{"compound": "reaction SiH2N(C(CH3)(NCH(CH3)2))(CH(CH3)2)* → iPr-amd* + SiH2* on Ni/Si-terminated NiSi(010) (axes b < a < c)", "system": "iPr-amd: N,N'-diisopropylacetamidinate", "method": "rev-vdW-DF2", "N-Si distance in the transition state (breaking bond) [Å]": 2.26, "magnitude of the transition state's imaginary frequency (rigid slab) [cm-1]": 108, "net Bader charge on the adsorbate in the transition state [e]": -0.72, "zero-point correction to the forward barrier [eV]": -0.05}
{"compound": "lone Rh atom adsorbed on Cl-covered Si(100)-2×1 (two Cl per dimer, one on each Si atom)", "method": "r²SCAN+rVV10", "remark": "this method missed its lab check on metal adatoms; may depend on the cell and k-mesh; one such structure, met by chance", "adsorption energy from the free atom, once it has entered or rearranged the surface [eV]": -4.953}
{"compound": "one rhenium atom on a suspended hexagonal BN single layer containing a double vacancy", "system": "activated state for permeation through the membrane", "method": "r²SCAN+rVV10", "deformation energy of the sheet [eV]": 1.77}
{"compound": "BHCl(ads) on Ir(111)", "method": "optB88-vdW//rev-vdW-DF2", "remark": "the same calculation in rev-vdW-DF2 missed its lab check", "formation energy (against BH3(g), HCl(g) and H2(g)) [eV]": -2.45}
{"compound": "HfO₂ in the polar orthorhombic Pca2_1 phase", "system": "(101) film, +2% biaxial strain, homogeneous switching with exchange of the polar and spacer layers", "method": "r2SCAN meta-GGA", "remark": "not checked against measurements; another path to the same state is lower", "switching barrier [meV per formula unit]": 51.7}
{"compound": "amorphous SiO₂ surface bearing 4.1 OH groups per nm²", "system": "reaction O-[C6H15Si]* + MoCl5 → O-MoCl4* + [C6H15Si]Cl at a full inhibitor layer of butyl(dimethylamino)dimethylsilane (bound by SiMe2(nBu)(NMe2) + H* → SiC6H15* + C2H7N; 2.1 per nm²), 1.45 nm² supercell", "method": "rev-vdW-DF2//r²SCAN+rVV10", "remark": "not checked against measurements; an unconfirmed saddle; one patch of a glass that a learned potential made; the slab has a lower form", "transition-state energy (relative to the separated reactants) [eV]": 1.76, "activation barrier (from the adsorbed state) [eV]": 2.37}
{"compound": "the gas-phase dissociation Ge(tBu)Cl3⁺ → GeCl3 + tBu⁺", "method": "ωB97M-V//ωB97X-D3(BJ)", "remark": "not checked against measurements", "dissociation energy at 0 K [eV]": 0.30}
{"compound": "MgCl₂ bulk", "space_group": "R-3m", "system": "etch reaction MgCl2(s) + 2 HNMe2(g) → Mg(NMe2)2(g) + 2 HCl(g)", "method": "ωB97M-V//r²SCAN+rVV10", "remark": "only r2SCAN+rVV10 has a lab check's verdict", "overall reaction energy per atom removed [eV]": 6.00}
{"compound": "gas-phase reaction ZrEt4 → ZrHEt3 + C2H4", "method": "transition-state theory on ωB97M-V", "remark": "not checked against measurements; the saddle lies below the separated products", "log10 of the high-pressure rate constant in s⁻¹ (200 °C)": -0.1, "log10 of the high-pressure rate constant in s⁻¹ (300 °C)": 1.9, "log10 of the high-pressure rate constant in s⁻¹ (400 °C)": 3.4}
{"compound": "one Sb atom on free-standing monolayer 1H-WSe2 with one W vacancy", "method": "r²SCAN+rVV10", "remark": "this method missed its lab check", "binding energy (at its deepest site, against the free atom, positive if bound) [eV]": 3.65, "energy relative to the free atom (at the transition state for passing through) [eV]": -1.13, "energy relative to bulk Sb (at its deepest site) [eV]": -0.86, "energy relative to bulk Sb (at the transition state for passing through) [eV]": 1.66, "energy relative to an adatom on the pristine sheet (at its deepest site) [eV]": -3.40, "energy relative to an adatom on the pristine sheet (at the transition state for passing through) [eV]": -0.88}
{"compound": "gas-phase reaction HfCpCl3 + Si(OH)(OSiH3)3 → Hf(OSi(OSiH3)3)CpCl2 + HCl", "system": "second reactant: a molecular model of a lone silanol; surface modeled: silica", "method": "transition-state theory with Eckart tunneling on PBE0-D3(BJ)//ωB97X-D3(BJ)", "remark": "not checked against measurements; overstated, as the saddle lies below the reactants", "log10 of the rate constant in cm³ molecule⁻¹ s⁻¹ (100 °C, high-pressure limit)": -17.1, "log10 of the rate constant in cm³ molecule⁻¹ s⁻¹ (200 °C, high-pressure limit)": -17.2, "log10 of the rate constant in cm³ molecule⁻¹ s⁻¹ (300 °C, high-pressure limit)": -17.3, "log10 of the rate constant in cm³ molecule⁻¹ s⁻¹ (400 °C, high-pressure limit)": -17.3}
{"compound": "gaseous RhH(SiH3)Cl3", "method": "r²SCAN-D4//ωB97X-D3(BJ)", "remark": "a ground state's spin is unsure; a species has a lower, rearranged form", "energy of the triplet relative to the singlet [kJ/mol]": -2.6}